At the r2SCAN level, the 4H polytype of SiC containing 10^17.7 Al dopant atoms/cm³ after growth at 1200 °C with anion share 0.8 (remark: an upper limit) shows a log10 of the compensating charge per cm³ of 12.